Calculated properties

When ordered NiGe0.625Si0.375 (Pm) is calculated with SevenNet-0 (machine-learned potential), the formation energy is -0.37 eV/atom.